Q: What does r2SCAN meta-GGA give for a (101) slab of anatase (titanium(IV) oxide) (on: cation)?
A: The H$_2$O adsorption energy at a metal or metalloid cation site is -0.85 eV, the NH$_3$ adsorption energy at a metal or metalloid cation site is -1.07 eV and the H$_2$O adsorption energy minus NH$_3$ adsorption energy on a metal/metalloid cation is 0.22 eV.

Task: estimate the r2SCAN+U result for a (001) slab of triclinic Ni$_{27}$Os$_2$O$_{30}$ in P$\bar{1}$, No. 2 (on: cation) (remark: with the H2O split).
Answer: H$_2$O adsorption energy at a metal or metalloid cation site -1.01 eV and CO adsorption energy minus H$_2$O adsorption energy on a metal/metalloid cation -2.57 eV

Task: estimate the r2SCAN+U result for a (20$\bar{1}$) slab of monoclinic Au$_2$TiWO$_6$ in C2, No. 5 (on: cation) (remark: with the H2O split).
Answer: H$_2$O adsorption energy at a metal or metalloid cation site -1.50 eV and H$_2$O adsorption energy minus NH$_3$ adsorption energy on a metal/metalloid cation -0.04 eV

Task: estimate the r2SCAN meta-GGA result for the (001) surface of CuTiTaO5 in Pnma (on: cation).
Answer: H$_2$O adsorption energy at a metal or metalloid cation site -1.25 eV and NH$_3$ adsorption energy at a metal or metalloid cation site -1.07 eV

Q: What does r2SCAN+U give for a (010) slab of monoclinic Fe$_5$O$_7$ in Cm, No. 8 (remark: with the H2O split)?
A: The H$_2$O adsorption energy at a metal or metalloid cation site is -1.82 eV.

Task: estimate the r2SCAN+U result for a (001) slab of monoclinic tungstic oxide in P2$_1$/c, No. 14 (on: cation).
Answer: H$_2$O adsorption energy at a metal or metalloid cation site -0.99 eV, NH$_3$ adsorption energy at a metal or metalloid cation site -1.29 eV and H$_2$O adsorption energy minus NH$_3$ adsorption energy on a metal/metalloid cation 0.30 eV

Q: What does r2SCAN+U give for the (0001) surface of rosiaite-type NiSb2O6 in P-31m (on: cation)?
A: The H$_2$O adsorption energy at a metal or metalloid cation site is -1.28 eV, the NH$_3$ adsorption energy at a metal or metalloid cation site is -1.59 eV and the H$_2$O adsorption energy minus NH$_3$ adsorption energy on a metal/metalloid cation is 0.31 eV.

Task: estimate the r2SCAN+U result for a (01$\bar{1}$2) slab of ilmenite-type nickel titanium oxide (on: cation) (remark: with the H2O split).
Answer: H$_2$O adsorption energy at a metal or metalloid cation site -1.48 eV and H$_2$O adsorption energy minus NH$_3$ adsorption energy on a metal/metalloid cation -0.10 eV